{"compound": "amorphous InGaZnO4 generated with a cooling rate of 270 K/ps", "system": "Zn atom (bonded to 4 O; to 5 O without the defect; 2.67 Å from the defect) at an O vacancy (charge +2; the missing O was bonded to 2 In and 2 Zn; nearest metals In at 2.2 Å, In at 2.4 Å, Zn at 2.7 Å, Zn at 2.9 Å and Zn at 3.1 Å)", "method": "LAK on r2SCAN geometries", "remark": "such values missed their lab check; a learned potential made the glass", "C_Q(⁶⁷Zn) [MHz]": -14.2}
{"compound": "amorphous Ta2O5", "system": "reaction Ta-O + H2O → Ta-OH + H-O of one molecule with one Ta-O bond, at one 2.07 Å bond picked as typical, with the attacked Ta bonded to 6 O, and the leaving O to 3 Ta at angles of 106° and 106° to the bond", "method": "transition-state theory on r2SCAN+rVV10", "remark": "not checked against measurements; a learned potential made the glass; other bonds change too; the attacked bond doesn't fully break; no tunnelling or back reaction", "base-10 logarithm of the ZPE-inclusive rate prefactor in s⁻¹ at 25 °C": 14.1, "base-10 logarithm of the ZPE-inclusive rate prefactor in s⁻¹ at 400 °C": 13.7, "base-10 logarithm of the ZPE-inclusive rate prefactor in s⁻¹ at 900 °C": 13.6}
{"compound": "amorphous SiO2 bearing 4.1 OH groups per square nanometer", "system": "N atom (in C8H25N4Sn; bonded to H, 2 C and Sn) of reacted Sn(NMe2)4 (turned into C8H25N4Sn (with H from the slab, on O)), coverage 0.69 × 10¹⁴ cm⁻²", "method": "r2SCAN ΔSCF on r2SCAN+rVV10 geometries", "remark": "not checked against measurements; one small patch, and a learned potential made the glass; the surface is metastable, as it has a lower form; other products may be lower", "nitrogen 1s binding energy minus that of nitrogen bonded to 2 carbon atoms and one tin atom in gaseous Sn(NMe2)4 [eV]": 2.45, "initial-state shift ΔE_init(N 1s) relative to N bonded to 2 C and Sn in a free Sn(NMe2)4 molecule [eV]": 2.67, "final-state (screening) part of the N 1s shift (relative to N bonded to 2 C and Sn in gaseous Sn(NMe2)4) [eV]": -0.22}
{"compound": "amorphous In-Zn-O with In:Zn = 5:1", "system": "O atom (bonded to 4 In; 3.45 Å from the defect) at an O vacancy holding two H (charge +2; as one H on metal and a hydroxyl; the missing O was bonded to 3 In; nearest metals In at 2.1 Å, In at 2.1 Å, In at 2.3 Å, In at 3.4 Å and In at 3.6 Å)", "method": "LAK on r2SCAN geometries", "remark": "such values missed their lab check; a learned potential made the glass; includes a lasting rearrangement of the glass", "¹⁷O quadrupolar coupling constant C_Q [MHz]": 1.89}